Simulation summary

orthorhombic Nb$_{2}$B$_{3}$ (010) on orthorhombic KO (010)
functional: r2SCAN+rVV10
closest atomic contact across the interface: 1.99 Å
interfacial dipole: 1.37 eV

Fm-3m Fe3Si(111) on C2/c Y2SiO5(10-1)
functional: r2SCAN+rVV10
closest atomic contact across the interface: 1.88 Å
interfacial dipole: -0.08 eV